First-principles data

amorphous oxide with a metal composition of In:Ga:Zn = 1:4:1, O atom (bonded to 1 In and 2 Ga; 2.73 Å from the defect) at interstitial H (charge +1; as a hydroxyl; nearest metals Ga at 2.3 Å, In at 2.5 Å, In at 2.5 Å, Ga at 2.6 Å and Ga at 2.8 Å); LAK on r²SCAN geometries (remark: such values missed their lab check; a learned potential made the glass); ¹⁷O quadrupolar coupling constant C_Q: 6.25 MHz
amorphous Ga-Zn oxide (Ga:Zn = 2:1), O atom (bonded to 2 Ga and 1 Zn at 1.84 to 2.07 Å), defect-free, quenched sample 8; HSE06 on r²SCAN geometries (remark: such values missed their lab check; a learned potential made the glass; the sign means little, as η is near 1); ¹⁷O quadrupolar coupling constant C_Q: -5.10 MHz
amorphous In-Zn mixed oxide with a molar In-to-Zn ratio of 2:1, O atom (bonded to 3 In and 1 Zn; 3.25 Å from the defect) at an O vacancy holding one H (charge -1; as H on metal; the missing O was bonded to 2 In and 2 Zn; nearest metals Zn at 2.1 Å, Zn at 2.2 Å, In at 2.5 Å, In at 2.5 Å and In at 3.2 Å); HSE06 on r²SCAN geometries (remark: such values missed their lab check; a learned potential made the glass; the structure isn't a minimum in HSE06; it may ionize in a larger cell; metals trap two of the electrons, and in HSE06 such forms are almost never as stable as charge +1; includes a lasting rearrangement of the glass); ¹⁷O quadrupolar coupling constant C_Q: 2.08 MHz
amorphous In-Ga mixed oxide with a molar In-to-Ga ratio of 1:5, O atom (bonded to 4 Ga; to 3 Ga without the defect; 4.00 Å from the defect) at an O vacancy with one H 3.2 Å away (charge -1; as H on metal; the missing O was bonded to 3 Ga; the metals nearest to the vacant site are Ga at 1.6 Å, In at 1.8 Å, Ga at 2.1 Å, Ga at 3.1 Å and Ga at 3.4 Å); DFT-r2SCAN (remark: such values missed their lab check; a learned potential made the glass; metals trap two of the electrons, and in HSE06 such forms are almost never as stable as charge +1; the sign means little, as η is near 1); ¹⁷O quadrupolar coupling constant C_Q: 1.50 MHz; electric field gradient asymmetry parameter: 0.94
amorphous In-Ga mixed oxide with a molar In-to-Ga ratio of 1:2, O atom (bonded to 1 In and 3 Ga at 1.88 to 2.33 Å), defect-free, quenched sample 3; HSE06 on r²SCAN geometries (remark: such values missed their lab check; a learned potential made the glass); ¹⁷O quadrupolar coupling constant C_Q: 2.04 MHz
amorphous In-Ga-Zn oxide (In:Ga:Zn = 2:3:1), O atom (bonded to 1 In, 1 Ga and 1 Zn at 1.86 to 2.10 Å), defect-free, quenched sample 8; HSE06 on r²SCAN geometries (remark: such values missed their lab check; a learned potential made the glass); ¹⁷O quadrupolar coupling constant C_Q: 4.80 MHz